Calculations on Mg₈Pd₂Sn₃(100) surface (space group Cmmm) (slab thickness = 4.3 Å) with PET-OMat-S (machine-learned potential) yield a γ_surf of 0.50 J/m^2. With DFT (PBEsol), we obtain for Cd₂HgSSe₂(100) surface (space group I4̄m2) (slab thickness = 8.5 Å) a γ_surf of 0.30 J/m^2. With DFT (r2SCAN), we obtain for the (100) surface of SrInN (space group P4/nmm) (9.6 Å film) a γ_surf of 0.90 J/m^2. Calculations on N₃WY(100) surface (space group Ama2) (slab thickness = 7.5 Å) with DFT (r2SCAN) yield a γ_surf of 1.42 J/m^2. Calculations on Cd₄SeTe₄Zn(010) surface (space group Cm) (slab thickness = 6.7 Å) with DFT (PBEsol) yield a γ_surf of 0.30 J/m^2. Calculations on the (001) surface of ZrCd (space group P4/nmm) (8.9 Å film) with hybrid DFT (HSE06) (remark: doubtful: it includes the strain energy of another functional's geometry) yield a γ_surf of 2.40 J/m^2. Calculations on AsPd₄(001) surface (space group P4̄2₁c) (slab thickness = 11.3 Å) with TM (remark: doubtful: it includes the strain energy of another functional's geometry) yield a γ_surf of 1.92 J/m^2. With DFT (r2SCAN), we obtain for the (100) surface of Y4SiSe3 (space group I4/mmm) (14.3 Å film) a γ_surf of 0.67 J/m^2. With SevenNet-0 (machine-learned potential), we obtain for the (101) surface of Ti4VGa5 (space group P4/mmm) (8.1 Å film) a γ_surf of 1.80 J/m^2. With hybrid DFT (HSE06), we obtain for Ag₂BaSe₂SiTe₂(110) surface (space group Fmm2) (slab thickness = 10.9 Å) a γ_surf of 0.19 J/m^2. With SevenNet-0 (machine-learned potential), we obtain for MgPSn(100) surface (space group P4/nmm) (slab thickness = 8.8 Å) a γ_surf of 0.41 J/m^2. With DFT (r2SCAN), we obtain for the (001) surface of LaCoBC (space group P4/nmm) (7.7 Å film) (remark: doubtful: it includes the strain energy of another functional's geometry) a γ_surf of 0.80 J/m^2.